Computed values

Compound; Symmetry; Case; Theory; Remark; Surface energy [J m-2]
In4Ag(100) surface; I4/m; 6.9 Å film; r2SCAN; doubtful: it includes the strain energy of another functional's geometry; 0.34
TaCu2Al; P4/mmm; (110) surface, 8.1 Å film; PBEsol; -; 2.01
full-Heusler Ru2TiSi(110) surface; -; 6.3 Å film; r²SCAN+SOC; -; 2.69
CuRh4(10-11) surface; R-3m; 9.2 Å film; HSE06; doubtful: it includes the strain energy of another functional's geometry; 2.44
vanadium(IV) oxide (VO2); I4/m; (100) surface, 15.0 Å film; LDA; doubtful: it includes the strain energy of another functional's geometry; 0.74
Hf3Ge2(101) surface; P4/mbm; 4.9 Å film; optB88-vdW; doubtful: it includes the strain energy of another functional's geometry; 2.12
Al5Ni3PtIr(110) surface; P4mm; 4.1 Å film; PBEsol; -; 1.87
Ru2YGe2(100) surface; I4/mmm; 6.3 Å film; BEEF-vdW; doubtful: it includes the strain energy of another functional's geometry; 1.86